Computed values

[r²SCAN] Al2 Gd1 Li1 (Fm3̄m): cell volume per atom = 20.4 Å3/atom